Simulation summary

BeCdPb2Ti (No. 129) by LDA (VWN) (remark: doubtful) -> D(E) averaged from about 0.2 eV below to about 0.2 eV above E_F 0.865 states/eV per atom
Ge2SbGaTe5 (P3m1), -1.5% biaxial strain in the (0001) plane by rev-vdW-DF2 (remark: doubtful) -> D(E) averaged from about 0.2 eV below to about 0.2 eV above E_F 0.333 states/eV per atom, energy difference ΔE with respect to the unstrained lattice 2.941 meV atom⁻¹